DFT results

| compound | symmetry | case | method | remark | result |
|---|---|---|---|---|---|
| amorphous oxide with a metal composition of In:Ga:Zn = 4:1:1 | - | O atom (bonded to 4 In; 2.65 Å from the defect) at an O vacancy holding one H (charge -1; as H on metal; the missing O was bonded to 2 In and 1 Ga; nearest metals In at 1.7 Å, In at 1.8 Å, In at 2.1 Å, In at 3.0 Å and In at 3.6 Å) | DFT (r2SCAN) | such values missed their lab check; a learned potential made the glass; it may ionize in a larger cell; metals trap two of the electrons, and in HSE06 such forms are almost never as stable as charge +1 | ¹⁷O C_Q 1.96 MHz; electric field gradient asymmetry parameter 0.56 |
| 4H-silicon carbide | No. 186 | interstitial hydrogen atom, polytype 4H, total charge Q = -1 | DFT (r2SCAN) | - | Si Bader charge averaged over 4 atoms located 1.8 Å from the center of the defect 2.74 e; C Bader charge averaged over 6 atoms located 2.2 Å from the center of the defect -2.73 e; Si Bader charge averaged over 5 atoms located 3.6 Å from the center of the defect 2.73 e; Bader partial charge q on one carbon atom lying 3.7 Å from the defect center -2.72 e; Bader partial charge q on one carbon atom lying 3.8 Å from the defect center -2.72 e |
| substitution of F⁻ for H$_{2}$O in [VOF(H$_{2}$O)$_{4}$]⁺ to form [VOF$_{2}$(H$_{2}$O)$_{3}$] in aqueous solution | - | - | ωB97M-V/C-PCM//B3LYP-D4 with no outer waters | the same calculation in ωB97M-V/SMD missed its lab check | log10 of the stability constant at 25 °C 20.9 |
| HNEtMe adsorbed on amorphous HfO2 with 6.7 OH per nm² | - | coverage 0.84 per nm², intact | r2SCAN+rVV10 | one small patch, and a learned potential made the glass | deformation energy of the surface 0.27 eV; ΔE$_{def}$ of the adsorbate 0.03 eV; interaction energy of the strained adsorbate and surface in the distortion/interaction analysis -1.69 eV; nonlocal correlation contribution to the adsorption energy (dispersion) -0.46 eV |
| amorphous In-Zn-O with In:Zn = 1:2 | - | Zn atom (neighbours O at 1.85, 1.98 and 2.03 Å; H at 1.69 Å; nearest metal Zn at 2.83 Å; 1.69 Å from the defect) at an O vacancy holding two H (charge +2; as one H on metal and a hydroxyl; the missing O was bonded to 2 In and 2 Zn; nearest metals Zn at 2.0 Å, In at 2.1 Å, In at 2.6 Å, Zn at 3.0 Å and Zn at 3.0 Å) | HSE06 ΔSCF on r2SCAN geometries | not checked against measurements; a learned potential made the glass; without the cell's charged background, about 0.2 eV higher per unit of positive charge | zinc 2p core-level binding energy minus its mean value in the film without defects 0.37 eV |
| the aqueous half-reaction [SeO2(OH)2] + 2 H⁺ + 2 e⁻ ⇌ [SeO(OH)2] + H2O | - | - | ωB97M-V/SMD//B3LYP-D4 with 12 explicit outer waters plus a DLPNO-CCSD(T) correction found without them | the method's mean absolute error on like measurements is 0.09 V; a structure keeps a stray imaginary mode; a species often fell apart among outer waters | standard-state reduction potential referenced to SHE 1.15 V |
| gas-phase DEA pathway from MoF$_{3}$(NH$_{2}$) to the fragment anion NH$_{2}$⁻ and its neutral counterpart MoF$_{3}$ | - | - | CCSD(T)//ωB97X-D3(BJ) | not checked against measurements | minimum energy thermochemically required for the reaction at 0 K 2.15 eV |
| Te-doped Si$_{3}$Ge (P-4m2, 2.08% of Si sites substituted, 7.5×10²⁰ cm⁻³) | - | ordered alloy, periodic array of neutral dopants, site beside 2 Si and 2 Ge, at the undoped r2SCAN lattice, site symmetry mm2, no spin-orbit coupling | LAK on r2SCAN geometries | not checked against measurements; another form is close in energy, and other methods may prefer it | doping-induced valence band edge shift (aligned at the host cores) -0.086 eV; spectral weight retained by the valence band edge 98 %; projection of the VBM state onto Te 2.6 %; CBM shift upon doping, with host-core alignment -0.102 eV; conduction-band-edge spectral weight after doping 97 %; Te contribution to the conduction band minimum 5.2 % |